DFT results

PBEsol gives Ni5Ag2 (No. 139) a ΔH_f of 0.1 eV per atom.
LDA gives PbSi4C5 (No. 160) (remark: doubtful: it includes the strain energy of another functional's geometry) a ΔH_f of 0.2 eV per atom.
PBEsol predicts that sulvanite-type copper tantalum telluride has a ΔH_f of -0.2 eV per atom.
r²SCAN gives Ti3Si (No. 223) a ΔH_f of -0.5 eV per atom.
PET-OMat-S (machine-learned potential) gives Pd2CuAs (Fm-3m) a ΔH_f of -0.2 eV per atom.
r2SCAN+SOC gives BaAgGe (P4/nmm) a ΔH_f of -0.4 eV per atom.
LDA gives TiWN (Imma) a ΔH_f of -1.1 eV per atom.
MACE-MPA-0 (machine-learned potential) predicts that Ti4C3 (No. 139) has a ΔH_f of -0.8 eV per atom.
SCAN gives Mn4NbTi (No. 216) (remark: doubtful: it includes the strain energy of another functional's geometry) a ΔH_f of -0.1 eV per atom.
PBEsol predicts that SnZnBaSi2 (No. 119) has a ΔH_f of -0.2 eV per atom.
SOGGA11 gives Ba2MgS3 (Immm) a ΔH_f of -1.6 eV per atom.
SevenNet-l3i5 (machine-learned potential) gives GaInCd3MgCa6 (No. 107) a ΔH_f of -0.3 eV per atom.
HSE06 predicts that GeSbSe3 (No. 160) (remark: doubtful: it includes the strain energy of another functional's geometry) has a ΔH_f of -0.1 eV per atom.
PET-OMat-S (machine-learned potential) predicts that CoNb4 (No. 87) has a ΔH_f of 0.0 eV per atom.
LDA gives Ga4Sr (No. 139) (remark: doubtful: it includes the strain energy of another functional's geometry) a ΔH_f of -0.5 eV per atom.
mBEEF gives In4AlP4Bi (Imm2) (remark: doubtful: it includes the strain energy of another functional's geometry) a ΔH_f of -0.3 eV per atom.
SOGGA gives Bi4S4ICl3 (No. 156) (remark: doubtful: it includes the strain energy of another functional's geometry) a ΔH_f of -0.6 eV per atom.
PBEsol gives PbIn2ZnCl6 (No. 146) a ΔH_f of -1.0 eV per atom.
mBEEF gives ZnCd5Te4Se2 (No. 8) (remark: doubtful: it includes the strain energy of another functional's geometry) a ΔH_f of -0.6 eV per atom.
r²SCAN gives ZnBeB (No. 216) a ΔH_f of 0.3 eV per atom.
r²SCAN gives SnSiGe3O9 (No. 5) a ΔH_f of -1.9 eV per atom.
PBEsol predicts that KLiS (P4/nmm) has a ΔH_f of -1.3 eV per atom.
PBEsol+D3(BJ) gives ZnMg2O3 (No. 9) (remark: doubtful: it includes the strain energy of another functional's geometry) a ΔH_f of -2.3 eV per atom.
PET-OMAD-S (machine-learned potential) predicts that TaRbSI4 (No. 5) has a ΔH_f of -1.0 eV per atom.